DFT results

Q: What does DFT-PBEsol give for In5Al2N7 [C2, no. 5]?
A: The hole effective mass (harmonic mean over directions) is 0.219 m_0.

Q: What does DFT-PBE give for Ba2TiSnO6 [P4/mmm, no. 123] (-2.4% [001] uniaxial strain) (remark: doubtful)?
A: The hole effective mass (harmonic mean over directions) is 1.156 m_0.

Q: What does DFT-PBE give for MnAl2Te4 [I-42m, no. 121]?
A: The hole effective mass (harmonic mean over directions) is 0.705 m_0 and the highest spin moment of any atom is 4.056 μ_B.

Task: estimate the DFT-PBEsol result for Hg2MgS2Se [I-4m2, no. 119] (remark: doubtful: the gap is so narrow that the bands may be inverted).
Answer: hole effective mass (harmonic mean over directions) 0.101 m_0

Task: estimate the PBE+D3(BJ) result for CdZnSi2O6 [R3, no. 146] (+3% equibiaxial strain in (0001)) (remark: doubtful).
Answer: hole effective mass (harmonic mean over directions) 2.911 m_0

Task: estimate the PBE+D3(BJ) result for ordered SnS1.25Se0.75 [Cm, no. 8] (Cm-ordered, unlike-pair fraction 33%).
Answer: hole effective mass (harmonic mean over directions) 0.581 m_0

Q: What does DFT-PBE give for Li2TeO3 [Cc] (+0.5% biaxial strain in the (100) plane) (remark: doubtful)?
A: The hole effective mass (harmonic mean over directions) is 2.377 m_0.

Task: estimate the PBEsol+D3(BJ) result for CdHg3Cl8 [P-42m].
Answer: hole effective mass (harmonic mean over directions) 0.884 m_0

Q: What does DFT-r2SCAN give for Sr2InTaO6 [I4/m, no. 87] (remark: doubtful)?
A: The hole effective mass (harmonic mean over directions) is 2.421 m_0.

Task: estimate the DFT-PBE result for Lu2TaNbO8 [C2].
Answer: hole effective mass (harmonic mean over directions) 1.855 m_0

Task: estimate the DFT-PBEsol result for MoPO5 [P4/n, no. 85].
Answer: hole effective mass (harmonic mean over directions) 4.879 m_0 and highest spin moment of any atom 0.816 μ_B

Task: estimate the DFT-PBE result for CsLiTa2O6 [Fm-3m, no. 225] (remark: doubtful).
Answer: hole effective mass (harmonic mean over directions) 1.547 m_0

Q: What does r²SCAN+rVV10 give for ScGe2SbTe5 [P3m1, no. 156]?
A: The hole effective mass (harmonic mean over directions) is 0.119 m_0.

Task: estimate the revTPSS result for silver orthovanadate [C2/c, no. 15].
Answer: hole effective mass (harmonic mean over directions) 1.126 m_0

Task: estimate the DFT (LDA) result for lead hafnium oxide [P4mm, no. 99].
Answer: hole effective mass (harmonic mean over directions) 0.558 m_0

Q: What does DFT (LDA) give for Mg4SnSiO8 [P3m1, no. 156]?
A: The hole effective mass (harmonic mean over directions) is 3.274 m_0.

Task: estimate the PW91 result for ScGaAl2N4 [P3m1, no. 156].
Answer: hole effective mass (harmonic mean over directions) 0.659 m_0

Q: What does GLLB-SC give for Li8HfO6 [R-3, no. 148] (+3% [0001] uniaxial strain, lateral dimensions fixed)?
A: The hole effective mass (harmonic mean over directions) is 2.284 m_0.

Task: estimate the DFT-r2SCAN result for a 2D sheet of stannic selenide.
Answer: hole effective mass (harmonic mean over directions) 0.367 m_0

Q: What does DFT-PBEsol give for alpha-LiFeO2-type lithium indate (+1.2% equibiaxial strain in (001)) (remark: doubtful)?
A: The hole effective mass (harmonic mean over directions) is 1.248 m_0.

Q: What does SCAN give for La4Zr3O12 [R-3, no. 148] (biaxially strained by +1% in the (0001) plane, cell otherwise fixed)?
A: The hole effective mass (harmonic mean over directions) is 1.152 m_0.

Q: What does DFT-PBEsol give for LaSi2NbO8 [I-4m2, no. 119] (remark: doubtful)?
A: The hole effective mass (harmonic mean over directions) is 1.256 m_0.

Task: estimate the DFT-PBE result for ordered Sn0.5Ge0.5Te [R-3m, no. 166] (remark: doubtful: the gap is so narrow that the bands may be inverted).
Answer: hole effective mass (harmonic mean over directions) 0.038 m_0

Q: What does DFT-r2SCAN give for SrCaHfZrO6 [F-43m, no. 216] (P = 6 GPa) (remark: doubtful)?
A: The hole effective mass (harmonic mean over directions) is 1.240 m_0.